[DFT-LDA] Al₂Sc₂YN₅ in Immm: electron effective mass = 0.32 m₀
[DFT (PBE)] (010) CoRhAs surface in Pnma, 7.6 Å film: specific surface energy = 1.5 J/m2
[DFT (PBEsol)] (110) YCaAsS surface in P4/mmm, 11.4 Å film: E_vac − E_VBM = 4.0 eV
[WC] AgNi, (110)-cut slab, about 8 Å thick, with Au for the outermost Ag: mean density of states in a window of roughly ±0.2 eV centred on E_F = 1.412 states/eV per atom, spin polarisation near the Fermi level = -70.35 %, highest spin magnetic moment among all atomic sites = 0.467 μB